| Compound | Symmetry | Theory | Remark | Energy of mixing from HfV2C2 and HfTa2C2 in the Immm structure [meV/atom] |
|---|---|---|---|---|
| HfTaVC<sub>2</sub> | C2 | DFT (LDA) | doubtful: it includes the strain energy of another functional's geometry | 41.13 |